Calculations on tricarbonyl(trimethylenemethane)ruthenium adsorbed on a full inhibitor layer of diethyl disulfide (bound by Et2S2 → 2 C2H5S*; 2.8 per nm²), less one molecule per cell, on clean TiN(100) (1.78 nm² surface unit cell) with rev-vdW-DF2//r²SCAN+rVV10 (remark: not checked against measurements) yield an energy change on adsorption of the intact molecule (negative if bound) of -0.61 eV.

With transition-state theory on HSE06-D3(BJ)//r²SCAN+rVV10, we obtain for the reaction MoO2Br* + H2 → MoHO2* + HBr on monoclinic ZrO2(-111) terminated by 4.5 bridging OH per nm² and carrying the product of the step O-H* + MoO2Br2 → O-MoO2Br* + HBr (in-plane cell area 1.33 nm², pressure of the gas 10 Pa) (remark: not checked against measurements; the adsorbed and transition states count from slightly different forms of the surface; the reference surface relaxed to a lower form) an Arrhenius activation energy for reaction from the adsorbed state (250 °C) of 1.55 eV and a log10[k(250 °C)/s⁻¹] for the adsorbed precursor state reacting of -3.5.